{"compound": "the gas-phase reaction SiCl3OC(CH3)(CHC(CH3)(O)) → SiCl3OC(CH3)(CHCO) + CH3", "method": "ωB97M-V//PBE0-D3(BJ)", "remark": "not checked against measurements", "ΔHr(T = 298 K) [kJ mol⁻¹]": 378.8}
{"compound": "a-InGaZnO₄ (cooling rate 3 K/ps)", "system": "Zn atom (bonded to 3 O; to 4 O without the defect; 1.75 Å from the defect) at an O vacancy (charge 0; the missing O was bonded to 3 In and 1 Zn; nearest metals Zn at 1.7 Å, In at 1.8 Å, In at 2.6 Å, In at 3.1 Å and In at 3.3 Å)", "method": "HSE06 on r2SCAN geometries", "remark": "such values missed their lab check; a learned potential made the glass", "⁶⁷Zn C_Q [MHz]": -20.4}
{"compound": "Mo(110)-(2×1)-O (θ = 1/2, 3-fold hollow sites)", "system": "C atom (bonded to 3 H and N; one of 6 alike) of intact adsorbed ZrCp(NMe2)3, surface concentration Γ = 0.89 nm⁻²", "method": "PBEsol ΔSCF on r2SCAN+rVV10 geometries", "remark": "not checked against measurements; at best metastable, as a reacted form is lower", "C 1s binding energy shift relative to C bonded to 3 H and N in gas-phase CpZr(NMe2)3, with the work function of the adsorbate-free surface added [eV]": -0.31}
{"compound": "elementary step CH₂* → CH* + H* at the Al/Co-terminated (110) surface of CoAl", "method": "optB88-vdW//rev-vdW-DF2", "remark": "the same calculation in rev-vdW-DF2 missed its lab check", "Ea from the adsorbed reactant [eV]": 0.06}
{"compound": "gas-phase dissociative ionization e⁻ + n-C4F9 → CF3CF2CF2CF + F⁺ + 2 e⁻", "system": "parent molecule: nonafluorobutyl radical", "method": "PBE0-D3(BJ)//ωB97X-D3(BJ)", "remark": "not checked against measurements", "0 K thermochemical limit for the reaction [eV]": 22.41}
{"compound": "Al₃Zr", "space_group": "I4/mmm", "system": "magnesium atom occupying a zirconium lattice site, Al3Zr-type structure", "method": "PBEsol + defect scattering theory", "remark": "not checked against measurements", "Δρ0,avg/c in the dilute limit [μΩ cm per at.%]": 32.7}
{"compound": "zinc-blende AsGa", "system": "gallium-on-arsenic antisite, charge +1, spin 3/2, about Td symmetry, nucleus: As with 4 Ga at 2.45 to 2.46 Å, 6.94 Å from the atom with the most spin, mean of 12 alike", "method": "HSE06", "remark": "the ground state is unsure; the isotropic part lacks core polarization; in a test radical the isotropic part was over 25% off the all-electron value", "arsenic-75 hyperfine tensor eigenvalue with the smallest absolute value [MHz]": 0.55, "⁷⁵As A-tensor principal value (second largest in magnitude) [MHz]": -0.99, "⁷⁵As A-tensor principal value A3 (ordered by increasing magnitude) [MHz]": -1.25}
{"compound": "bare Cu(111)", "system": "bis(ethylcyclopentadienyl)ruthenium adsorbed on a full inhibitor layer of acetylacetone (enol) (bound by Hacac → C5H7O2* + ½ H2; 2.7 per nm²), 1.48 nm² cell, gas at 10 Pa", "method": "transition-state theory on rev-vdW-DF2//r2SCAN+rVV10", "remark": "not checked against measurements; with estimated vibrations", "log10(θ) at adsorption-desorption equilibrium for the intact molecule, 250 °C, reactions ignored": -9.3}
{"compound": "polar orthorhombic (Pca2_1) HfO₂, Si on 6.25% of cation sites, uncompensated O vacancies on 1.56% of O sites", "system": "fully relaxed at zero stress, one Hf₃₀Si₂O₆₃ special quasirandom structure, uniform switching path that exchanges the polar and spacer layers", "method": "LDA", "remark": "not checked against measurements", "E_reversed − E_initial (dopants fixed in place) [meV per formula unit]": 27.7, "Ps = ΔP/2 along the c axis [μC cm⁻²]": 46.1}
{"compound": "L12 Pd₃Sc", "system": "single-crystalline, specularity parameter p = 0, average over crystal orientations", "method": "r2SCAN + SOC + a Boltzmann size-effect model", "remark": "not checked against measurements; its bulk resistivity comes from a calculation that missed its lab check", "resistivity at 295 K for a film thickness of 5 nm [μΩ cm]": 26.5, "resistivity at 295 K for a film thickness of 10 nm [μΩ cm]": 19.7, "resistivity at 295 K for a film thickness of 20 nm [μΩ cm]": 15.8, "resistivity at 295 K for a film thickness of 50 nm [μΩ cm]": 13.4}
{"compound": "N-decorated O vacancy near the interface of amorphous HfO₂ on amorphous In₃GaZn₂O₈", "system": "distance from interface 1 into the amorphous In₃GaZn₂O₈: 6.4 Å", "method": "r2SCAN", "remark": "one site in one model; the glass itself may hold the carrier; includes a wider rearrangement of the stack; the same calculation in HSE06 missed its lab check", "(+3/+2) charge transition level above the VBM of amorphous In₃GaZn₂O₈ [eV]": 0.34, "(+2/0) charge transition level above the VBM of amorphous In₃GaZn₂O₈ [eV]": 0.89, "(+2/-1) charge transition level above the VBM of amorphous In₃GaZn₂O₈ [eV]": 0.90}
{"compound": "gas-phase dissociative ionization e⁻ + Hf(EtCp)(NMe2)3 → Hf(NMe2)3⁺ + EtCp + 2 e⁻", "method": "B2GP-PLYP-D3(BJ)//ωB97X-D3(BJ)", "remark": "not checked against measurements", "0 K thermochemical limit for the reaction [eV]": 9.68}
{"compound": "P + Cr system (two neutral atoms in free space)", "system": "lowest state identified, atoms colliding head-on, vs. initial relative kinetic energy", "method": "scalar-relativistic LDA", "remark": "not checked against measurements", "distance of closest approach at 1000 eV [angstrom]": 0.4525, "distance of closest approach at 3000 eV [angstrom]": 0.2981}
{"compound": "CO⁺ + RuI₂(CO)₃ + 2e⁻ fragmentation channel of gas-phase RuI₂(CO)₄ under electron impact", "method": "ωB97M-V//ωB97X-D3(BJ)", "remark": "not checked against measurements", "0 K thermochemical limit for the reaction [eV]": 15.51}
{"compound": "substitutional Zr on the Hf site at the 90° head-to-tail (011) domain wall of orthorhombic Pca2_1 Hf₀.₅Zr₀.₅O₂", "system": "a twin that exchanges b and c, by the operation (a,c,b), cations ordered in planes that alternate along a, charge 0, defect at (0, 0, 0) of the non-polar parent's cell, one defect per 75 Å² of wall", "method": "PBEsol on r2SCAN+rVV10 geometries", "remark": "not checked against measurements", "defect–domain-wall binding energy (positive = attractive) [eV]": 0.002, "abs(E_domain 1 − E_domain 2) of the defect [eV]": 0.000}
{"compound": "the transition state of the gas-phase silylation TaI5 + SiH2Cl2 → Ta(SiHCl2)I4 + HI", "system": "singlet path", "method": "ωB97X-D3(BJ)", "distance between the H and I atoms of the bond being made [angstrom]": 1.71, "Mayer bond order of the developing hydrogen–iodine bond": 0.66}